DFT results

Crystal  Symmetry  Theory  Result
AgGaI$_4$ (silver gallium iodide)  I$\bar{4}$, no. 82  LDA  ρ$_{calc}$ 5.38 g/cm^3; formation energy ΔE$_{cp}$ relative to the most competing phases -35 meV/atom
CuAsTe2  Pnma  HSE  computed band gap 0.7 eV